Crystal & System & Theory & Remark & Strontium segregation energy relative to the mid-slab position, negative values favorable [eV per Sr] \\
\hline
a free-standing (111) film of 6 cation layers cut from monoclinic (P21/c) Hf0.5Zr0.5O2 & Hf and Zr in alternate planes, bare, doped with 1 Sr for Hf and 1 O vacancy per 49 Å² cell, dopants in the outermost cation layer & r2SCAN+rVV10 & this method missed its lab check & -2.240 \\